{"compound": "V_As+2H defect near the interface of Al2O3 on GaAs(001) with an Ga-terminated surface", "system": "1.7 Å from interface 1 into the GaAs, whose upper (001) face is cation-terminated and abuts Al2O3", "method": "HSE06", "remark": "one site in one model; one charge is only metastable; the passivant doesn't stay bonded at the defect; the defect moves or rebonds away from this site; includes a wider rearrangement of the stack; its depth differs with its charge; this method missed its lab check", "defect transition level (+3/+1) above E_V of GaAs [eV]": -0.46, "defect transition level (+2/+1) above E_V of GaAs [eV]": -1.43}